Simulation summary

Calculations on VTc(110) on Hf$_{3}$Al$_{3}$C$_{5}$(0001) with r2SCAN+rVV10 yield a work of separation of 3.80 J/m2, a shortest interatomic distance across the interface of 2.54 Å and a Φ(VTc) − Φ(Hf$_{3}$Al$_{3}$C$_{5}$) of 1.77 eV.
Calculations on Ni(111) deposited on Na$_{2}$O(110) with r2SCAN+rVV10 with HSE06 band edges yield an n-type SBH of 0.949 eV.
Calculations on MgS0.9375Se0.0625/Hg0.3125Zn0.6875Se on GaAs(110) with HSE06 + SOC yield a CBO (Hg$_{0.3125}$Zn$_{0.6875}$Se − MgS$_{0.9375}$Se$_{0.0625}$) of -1.30 eV, a VBO (MgS$_{0.9375}$Se$_{0.0625}$ − Hg$_{0.3125}$Zn$_{0.6875}$Se) of -1.78 eV, a calculated band gap of MgS$_{0.9375}$Se$_{0.0625}$ of 4.34 eV and a calculated band gap of Hg$_{0.3125}$Zn$_{0.6875}$Se of 1.26 eV.
Calculations on Fddd TiSi2(001) on Fm-3m Cu(100), fit 3 with r2SCAN+rVV10 yield a work of separation of 3.07 J/m2, a shortest interatomic distance across the interface of 2.30 Å and a Φ(TiSi$_{2}$) − Φ(Cu) of -0.819 eV.
With r2SCAN, we obtain for Fe$_{5}$Ni [Cmmm] a modulus of rigidity (G) of 78 GPa and a Young modulus of 205 GPa.
Calculations on NaErS$_{2}$(10$\bar{1}$1) on a Ca$_{2}$Ge(001) substrate with r2SCAN+rVV10 with HSE06 band edges (remark: 4f levels left out) yield a VBO (NaErS$_{2}$ − Ca$_{2}$Ge) of -2.87 eV and a CBO (NaErS$_{2}$ − Ca$_{2}$Ge) of -0.422 eV.
Calculations on TaO$_{2}$(101) on Xe(111) with r2SCAN+rVV10 (remark: this method failed a lab check: work of separation) yield a work of separation of 0.241 J/m2.
With r2SCAN+rVV10 with HSE06 band edges, we obtain for La$_{4}$Ti$_{3}$O$_{12}$(10$\bar{1}$4) on a Ge(100) substrate a VBO (La$_{4}$Ti$_{3}$O$_{12}$ − Ge) of -3.28 eV and a CBO (La$_{4}$Ti$_{3}$O$_{12}$ − Ge) of 0.541 eV.
Calculations on Ge/Si0.21875Ge0.6875Sn0.09375 on Ge(001) with HSE06 + SOC yield a CBO (Si$_{0.21875}$Ge$_{0.6875}$Sn$_{0.09375}$ − Ge) of 0.0416 eV, a VBO (Ge − Si$_{0.21875}$Ge$_{0.6875}$Sn$_{0.09375}$) of -0.00426 eV, a calculated band gap of Ge of 0.716 eV and a calculated band gap of Si$_{0.21875}$Ge$_{0.6875}$Sn$_{0.09375}$ of 0.753 eV.
With r2SCAN+rVV10 with HSE06 band edges, we obtain for Si$_{2}$CN$_{4}$(100) on a tetragonal GeO$_{2}$(100) substrate a VBO (Si$_{2}$CN$_{4}$ − GeO$_{2}$) of 1.96 eV and a CBO (Si$_{2}$CN$_{4}$ − GeO$_{2}$) of 3.98 eV.
With r2SCAN, we obtain for PaAu3 [Fm-3m] a largest atomic magnetic moment of 0.53 μ_B, a μ_0M_s of 0.109 T, an abs((N_↑ − N_↓)/(N_↑ + N_↓)) at E$_{F}$ of 29 % and an E(lowest non-FM order) − E(FM) of 7 meV per magnetic atom.
With r2SCAN+rVV10, we obtain for V$_{3}$B$_{2}$(110) on NdRhO$_{3}$(001) a shortest interatomic distance across the interface of 1.83 Å and an interface dipole potential of 0.670 eV.
With r2SCAN+rVV10 with HSE06 band edges, we obtain for As$_{2}$Te$_{3}$(001) on a La$_{2}$GeI$_{2}$(0001) substrate a VBO (As$_{2}$Te$_{3}$ − La$_{2}$GeI$_{2}$) of 0.268 eV and a CBO (As$_{2}$Te$_{3}$ − La$_{2}$GeI$_{2}$) of 0.297 eV.
With r2SCAN+rVV10 with HSE06 band edges, we obtain for ScN(100) on a ZrCoBi(100) substrate a VBO (ScN − ZrCoBi) of 0.383 eV and a CBO (ScN − ZrCoBi) of 0.0106 eV.
With HSE06 with r2SCAN's spin-orbit shift, we obtain for the BiOCl/WSe$_{2}$ vdW heterojunction a calculated band gap of WSe$_{2}$ of 1.72 eV and a calculated band gap of BiOCl of 3.51 eV.
With r2SCAN+rVV10, we obtain for monolayer Bi2Te3 on TiC(100) an unrelaxed interfacial cleavage energy of 0.429 J/m2, an interlayer spacing at the contact of 3.08 Å, a WF of the contact of 4.61 eV and a VL shift on addition of the two-dimensional layer of -0.0314 eV.
With r2SCAN+rVV10 with HSE06 band edges, we obtain for rhombohedral LaAlO$_{3}$(10$\bar{1}$4) on an InGaSb$_{2}$(100) [zincblende (110)] substrate a VBO (LaAlO$_{3}$ − InGaSb$_{2}$) of -3.82 eV and a CBO (LaAlO$_{3}$ − InGaSb$_{2}$) of 1.31 eV.
Calculations on SrCaGe(100) on a ZnWO$_{4}$(010) substrate with r2SCAN+rVV10 with HSE06 band edges yield a VBO (SrCaGe − ZnWO$_{4}$) of 3.84 eV and a CBO (SrCaGe − ZnWO$_{4}$) of 0.344 eV.
With r2SCAN+rVV10 with HSE06 band edges, we obtain for K$_{2}$SO$_{4}$(100) on a Bi$_{2}$Se$_{3}$(0001) substrate a VBO (K$_{2}$SO$_{4}$ − Bi$_{2}$Se$_{3}$) of -0.339 eV and a CBO (K$_{2}$SO$_{4}$ − Bi$_{2}$Se$_{3}$) of 7.02 eV.
Calculations on BaSrPb6 [P3m1] with r2SCAN+rVV10 yield a W$_{ad}$ on sapphire(0001) (r²SCAN+rVV10) of 1.09 J/m2 and a r2SCAN+rVV10 adhesion-to-cohesion ratio on (0001) sapphire of 1.1.
Calculations on InGaN$_{2}$(110) [wurtzite (10-10)] on MgF$_{2}$(101) with r2SCAN+rVV10 yield a work of separation of 0.682 J/m2, a shortest interatomic distance across the interface of 2.03 Å and an interface dipole potential of -0.0942 eV.
With r2SCAN with HSE06 band edges, we obtain for Ir$_{3}$Hf on top of a-SiO$_{2}$ (remark: a learned potential made the glass; doubtful) a p-type SBH of 4.92 eV.
Calculations on Ag(110) on Sr$_{2}$Ta$_{2}$O$_{7}$(010) with r2SCAN+rVV10 (remark: this method failed a lab check: work of separation) yield a work of separation of 0.776 J/m2.
With r2SCAN, we obtain for a film of a-Hf$_{0.6}$B$_{0.4}$O$_{1.8}$ on 4H-SiC (remark: a learned potential made the glass) a density of the dielectric of 6.43 g/cm3 and an ion-clamped dielectric constant of the insulator of 3.33.